DFT results

DFT-PBEsol run on Rb₂LiInF₆ in #225 finished: low-frequency dielectric constant = 8.8
DFT-PBEsol run on PbSiTeO₆ in #149 finished: low-frequency dielectric constant = 17.1
DFT-PBEsol run on AlAsO4 in P2/c finished: low-frequency dielectric constant = 12.1
r2SCAN+D3(BJ) run on BaSc2HfO6 in R3 finished: low-frequency dielectric constant = 17.1
DFT-PBEsol run on KInS in #11, +2% biaxial strain in the (001) plane finished: low-frequency dielectric constant = 15.3
DFT-r2SCAN run on Ba₂CaZn₃O₃S₃ in #146 finished: low-frequency dielectric constant = 11.7
DFT-PBEsol run on CsLuO2 in P63/mmc finished: low-frequency dielectric constant = 18.3
DFT-r2SCAN run on Ba2MgF6 in P-3m1 finished: low-frequency dielectric constant = 12.0
DFT-r2SCAN run on HfZr₂SiC₄ in #156, -1.5% biaxial strain in the (11-20) plane (remark: doubtful) finished: low-frequency dielectric constant = 19.0
DFT-PBEsol run on Sr₆SnO₈ in #225 finished: low-frequency dielectric constant = 13.5
DFT-PBEsol run on NaN₃ in #140 finished: low-frequency dielectric constant = 7.8; vs experiment: NaN3 (R-3m): static permittivity 6.4
DFT-PBEsol run on 27R-SiC in #160, -2% uniaxial strain along [0001] finished: low-frequency dielectric constant = 10.6; vs experiment: unstrained SiC (phase not stated): static permittivity 9.72 (single crystal, infrared Lorentz oscillator parameter)
DFT-r2SCAN run on CsK₂Br₃ in #71, at 4 GPa finished: low-frequency dielectric constant = 4.4
DFT-r2SCAN run on Ca₄P₂HI in #166 finished: low-frequency dielectric constant = 21.7
DFT-r2SCAN run on NaTe in #2 (remark: doubtful: two programs disagree under PBEsol) finished: low-frequency dielectric constant = 10.9
DFT-r2SCAN run on Sr₃Sc₂O₆ in #139, +2.4% biaxial strain in the (001) plane, other dimensions held finished: low-frequency dielectric constant = 41.8
DFT-r2SCAN run on CsRbI₂ in #187 finished: low-frequency dielectric constant = 5.0
DFT-PBEsol run on double perovskite LiLa₂NbO₆, -1% biaxial strain in the (001) plane finished: low-frequency dielectric constant = 32.4
DFT-r2SCAN run on RbTlPdF₃Br in #6, -2% biaxial strain in the (001) plane finished: low-frequency dielectric constant = 9.8
DFT-PBEsol run on scheelite-type ScVO₄ in #88, -2% biaxial strain in the (110) plane finished: low-frequency dielectric constant = 25.3
DFT-PBEsol run on Ba₃SrCa₂S₆ in #8 finished: low-frequency dielectric constant = 13.6
DFT-PBEsol run on LaZnAsO in R-3m (remark: doubtful) finished: low-frequency dielectric constant = 20.9
DFT-PBEsol run on zinc-blende MgSe in F-43m, +1.2% biaxial strain in the (111) plane finished: low-frequency dielectric constant = 7.3
DFT-r2SCAN run on La₂WN₄ in #70 finished: low-frequency dielectric constant = 20.9